DFT results

According to r2SCAN+U+rVV10, RbCo₂SbBr₈ [R-3] has a magnetic moment of 0.00 μB per atom.
According to DFT-r2SCAN, NbV₃Cr₄ [P4/mmm] has a magnetic moment of 0.36 μB per atom.
At the DFT-r2SCAN level, SrCuTiSe₃ [Cmcm] shows a magnetic moment of 0.17 μB per atom.
According to DFT-r2SCAN, Y₂FeNiC [P4/mmm] has a magnetic moment of 0.00 μB per atom.
According to r2SCAN+U+rVV10, RbCoFeCl₆ [C2] has a magnetic moment of 0.89 μB per atom.
At the DFT-r2SCAN level, Mn₂Pt₃Cu₃ [Pmmm] shows a magnetic moment of 0.00 μB per atom.
According to DFT-r2SCAN, La₃Co₂Si₄ [C2/m] has a magnetic moment of 0.00 μB per atom.
According to r2SCAN+U+rVV10, RbNaCoI₄ [P2₁/m] has a magnetic moment of 0.00 μB per atom.
At the DFT-r2SCAN level, Ba3Sr7Ca2 [P2/m] shows a magnetic moment of 0.01 μB per atom.
At the r2SCAN+U level, CuPd₂F₆ [P4₂/mnm] shows a magnetic moment of 0.00 μB per atom.
At the r2SCAN+U+rVV10 level, NaCu₂ZrCl₈ [P-1] shows a magnetic moment of 0.08 μB per atom.
At the DFT-r2SCAN level, Ba₂Cu₃F₁₀ [C2/m] shows a magnetic moment of 0.20 μB per atom.
According to DFT-r2SCAN, MgHf4Co5 [P4/mmm] has a magnetic moment of 0.00 μB per atom.
According to DFT-r2SCAN, Ba2CrNbS6 [C2/m] has a magnetic moment of 0.00 μB per atom.
According to DFT-r2SCAN, Nb₂FeSi₂ [C2/m] has a magnetic moment of 0.00 μB per atom.
At the DFT-r2SCAN level, Mg₂CoGe [P6₃/mmc] shows a magnetic moment of 0.00 μB per atom.
According to DFT-r2SCAN, Ba₃SrYb₂Re₂O₁₂ [Cm] has a magnetic moment of 0.10 μB per atom.
According to DFT-r2SCAN, Hf₂VFe₃ [R-3m] has a magnetic moment of 0.65 μB per atom.
According to r2SCAN+U+rVV10, Tl₃InV₂Cl₉ [C2/m] has a magnetic moment of 0.00 μB per atom.
At the r2SCAN+U+rVV10 level, Mn(NH3)2Cl2 [C2/m] shows a magnetic moment of 0.00 μB per atom.
According to DFT-r2SCAN, Ca₆PdZn₂ [Immm] has a magnetic moment of 0.01 μB per atom.
At the DFT-r2SCAN level, VRuP [P2₁/m] shows a magnetic moment of 0.00 μB per atom.
According to DFT-r2SCAN, Cr₃S₄ [P6₃/m] has a magnetic moment of 0.00 μB per atom.
According to DFT-r2SCAN, ZrMn4Ge6 [Fmm2] has a magnetic moment of 0.00 μB per atom.
According to DFT-r2SCAN, BiRhIrO₆ [P4₂nm] has a magnetic moment of 0.00 μB per atom.
At the DFT-r2SCAN level, Ba₃Sc₂ZrO₉ [P-3m1] shows a magnetic moment of 0.13 μB per atom.
According to DFT-r2SCAN, BaNiAu11 [C2/m] has a magnetic moment of 0.00 μB per atom.
At the DFT-r2SCAN level, TiRhIn [P4/mmm] shows a magnetic moment of 0.00 μB per atom.
According to DFT-r2SCAN, Ta₁₂O₂₉(PO₄) [C2] has a magnetic moment of 0.02 μB per atom.
According to DFT-r2SCAN, Ta₂Fe₇ [Fmmm] has a magnetic moment of 1.68 μB per atom.
According to DFT-r2SCAN, gadolinium aluminate [R-3c] has a magnetic moment of 0.00 μB per atom.
According to DFT-r2SCAN, RuAuZn2 [P4/mmm] has a magnetic moment of 0.07 μB per atom.